{"formula": "Y2Co2In", "sg": "#71", "xc": "DFT (PBEsol)", "volume [Å³ per atom]": 19}